First-principles data

A N atom occupying an O lattice site (N_O) in tetragonal double perovskite GaSr2SbO6 (site 4e at 0 0 0.25) was studied in hybrid DFT (HSE06), where its ε(+/0) − Ev equals 1.23 eV, its Ec − ε(+/0) equals 2.01 eV, its ε(0/−) − Ev equals 2.14 eV and its Ec − ε(0/−) equals 1.09 eV.
Within DFT (r2SCAN), a random substitutional alloy of Hf0.75Zr0.25O2 (space group Pbca, No. 61) is found to have an atomic volume of 11.1 Å³ per atom.
The (10-1) surface of FeB4O7 (space group P21/m) (ending in O over B, from the bulk band edges) was studied in r²SCAN+U, where its IP equals 8.23 eV.
Within PBE0, a B atom occupying a Si lattice site neighboring interstitial H (B_Si–H_i) in α-quartz SiO2 (remark: B_Si–H_i(-2) is lower with its parts further apart; the host may rearrange around B_Si–H_i(-2)) is found to have a pairing energy (B_Si⁻ + H_i⁻ → (B_Si-H_i)²⁻, isolated defects minus complex) of -1.22 eV.
The (20-1) surface of Ta2PtSe7 (space group C2/m) (ending in Se (out of TaSe) over half a plane of Se, Ta, Se, half a plane of Se, Pt, Se, Se, Ta (out of TaSe) and Se) was studied in r²SCAN+rVV10, where its electron work function equals 5.63 eV.
Interstitial H (H_i) in orthorhombic SnCa2 was studied in hybrid DFT (HSE06), where its ε(0/−) − Ev equals 0.00 eV and its Ec − ε(0/−) equals 0.39 eV.
Within DFT (r2SCAN), a (100)-oriented Sn2Co2Th surface (space group P4/nmm, No. 129) (top layer Sn2Co2Th, then Sn2Co2Th) is found to have a shift of the outer Th atoms toward the vacuum, relative to the slab midplane of -0.29 Å and a shift of the outer Sn atoms toward the vacuum, relative to the slab midplane of 0.28 Å.
a (001)-oriented InFe4BaO7 surface (space group P2_1, No. 4) (top layer Fe, then O, from the bulk band edges) was studied in r²SCAN+U, where its conduction band minimum below the vacuum level equals 3.88 eV.
A Fe atom occupying a Be lattice site (Fe_Be) in alpha-BeI2 (space group Ibam, No. 72) (in equilibrium with the phases into which the crystal would decompose) was studied in r²SCAN+rVV10 with HSE06 band edges, where its defect formation energy of the +1 charge state for EF at the valence band edge equals 1.04 eV, its defect formation energy of the 0 charge state for EF at the valence band edge equals 1.92 eV, its defect formation energy of the -1 charge state for EF at the valence band edge equals 5.23 eV and its defect formation energy of the -2 charge state for EF at the valence band edge equals 10.55 eV.
a (111)-oriented InSr3O surface (space group Pm-3m, No. 221) (top layer Sr3In, then O and, on the other side, top layer O, then Sr3In) was studied in r²SCAN+rVV10, where its mean specific surface energy equals 0.97 J m⁻² and its average isotropic surface stress (positive = tensile) equals -0.5 N/m.
Interstitial H (H_i) in h-BN (space group P6_3/mmc, No. 194) (in the growth that favours it most) was studied in r²SCAN+rVV10 with HSE06 band edges (remark: The perfect crystal gains by a distortion that a defect or a carrier set off in another calculation, so it is probably unstable at 0 K, and these numbers are for the undistorted form), where its formation energy with the Fermi level at midgap equals 2.22 eV.
VOF3 (space group Cmc2_1, No. 36) was studied in r²SCAN+rVV10, where its computed band gap Eg equals 3.64 eV.